MoPtSe3Te (space group Cm) by rev-vdW-DF2 => density of electronic states g(E) within roughly 0.2 eV on either side of the Fermi level 0.688 states/eV per atom
Cu2ZnPbSe3Te (space group Cm) by DFT-r2SCAN => density of electronic states g(E) within roughly 0.2 eV on either side of the Fermi level 0.283 states/eV per atom
Ni2CuAl5 (space group Imm2) by DFT-PBEsol => density of electronic states g(E) within roughly 0.2 eV on either side of the Fermi level 0.399 states/eV per atom
A15 trivanadium silicide (space group Pm-3n), uniaxial strain ε = -0.5% along [110] by DFT-PBEsol => density of electronic states g(E) within roughly 0.2 eV on either side of the Fermi level 1.506 states/eV per atom, strain energy -0.045 meV per atom, uniaxial stress σ (positive in tension) -0.466 GPa